Simulation summary

(111)-oriented SrInBi₂ surface in No. 123 by r²SCAN+rVV10 -> specific surface energy 0.5 J m⁻²